Simulation summary

compound & space group & system & functional & remark & result \\
\hline
Mo2CoNiSi2 & R3m & (11-20) surface, 7.7 Å film & DFT-LDA & - & work function 4.96 eV \\
Rb$_4$O$_8$I$_3$Cl & Imm2 & - & r²SCAN & - & theoretical band gap 0.92 eV \\
PdPtGe & P3m1 & (11-20) surface, 6.1 Å film & v2-sregTM & - & work function 4.81 eV \\
In6Al2P5Sb3 & Pm & Cd substituting for In (site 5 of 6), 1 in 12 & HSE & - & substitution energy 0.41 eV \\
La$_2$Cu$_3$MnGe$_4$ & C222 & - & r²SCAN & - & density of states within about 0.4 eV of the Fermi level 0.296 states/eV per atom; spin polarisation near the Fermi level 14.91 %; largest spin moment on one atom 3.956 μB \\
alpha-PbO2-type magnesium difluoride & - & Bi atom occupying a Mg lattice site, sublattice concentration 1/8 & WC & doubtful: it includes the strain energy of another functional's geometry & substitution energy 6.94 eV \\
Mg$_2$Au$_9$Zn & P4/mmm & neutral Au vacancy (site 1 of 4), vs. pure elements, 24 atoms/cell & PET-MAD-S 1.6 (machine-learned potential) & - & formation energy 0.38 eV \\
Pd$_3$PtSe$_8$ & R$\bar{3}$ & - & MACE-MPA-0 (machine-learned potential) & - & volume 20.3 Å³/atom \\
La$_3$PSe$_2$ & Immm & (001) slab, 6.4 Å thick film & HSEsol & - & theoretical band gap 0.00 eV \\
Ca$_5$Si$_2$Bi & Fmmm & neutral Bi vacancy, 32-atom host supercell & DFT-LDA & - & density of states within about 0.4 eV of the Fermi level 0.417 states/eV per atom \\
LN-type zinc metatitanate & - & Pb atom occupying a Ti lattice site, sublattice concentration 1/8 & r²SCAN & - & substitution energy 7.51 eV \\
CsLiTeCl$_6$ & P312 & neutral Cl vacancy, 27-atom host supercell & r²SCAN & - & mean outward shift of the defect site's first shell of neighbours 0.112 Å; largest shift of a host atom 0.542 Å \\